Simulation summary

## quartz (silica) in P3<sub>2</sub>21, native oxygen interstitial complexed with hydrogen in an interstitial position, total spin moment of 0 μB in the +1 charge state and 1 μB in the 0 charge state, with a metastable structure in the 0 charge state
r²SCAN results
remark: a lower electronic state was found; one vibration describes it poorly; such values missed their lab check
S<sub>HR</sub> in charge state +1, from the geometry of charge state 0: 49
effective vibrational quantum ħΩ at charge +1 along the generalized coordinate Q between charge states +1 and 0: 42 meV
S<sub>HR</sub> in charge state 0, from the geometry of charge state +1: 120
effective vibrational quantum ħΩ at charge 0 along the generalized coordinate Q between charge states +1 and 0: 37 meV

## W2C in P-31m, Al migration by the interstitial mechanism
r²SCAN results
net Bader charge of the Al atom in the transition state: 1.95 e
transition-state aluminum magnetic moment: 0.0 μ_B
relaxation volume ΔV<sub>rel</sub> at the transition state: 14.7 Å^3
minimum Al-C distance at the transition state: 2.09 Å
minimum Al-W distance at the transition state: 2.36 Å

## pristine Cu(111), reaction CF3C2H4SH → C3H4F3S* + H* (by C-H scission), surface cell area 0.88 nm²
r2SCAN+rVV10 results
atoms-in-molecules (AIM) charge of the reacting Cu atom at the transition state: 0.16 e
atoms-in-molecules (AIM) charge of the reacting C atom at the transition state: -0.11 e
atoms-in-molecules (AIM) charge of the reacting H atom at the transition state: -0.10 e

## InP (110) surface, otherwise clean, reaction C2H5* → H* + C2H4(g) (β-hydride elimination; the group's β H atom goes to a surface P atom that is bonded to its site) at two bonded surface atoms (In-C2H5 and bare P), 1.47 nm² supercell
HSE06-D3(BJ)//r2SCAN+rVV10 results
remark: not checked against measurements; the reference surface relaxed to a lower form
forward activation energy: 1.09 eV
reverse activation barrier measured from the adsorbed final state: 0.55 eV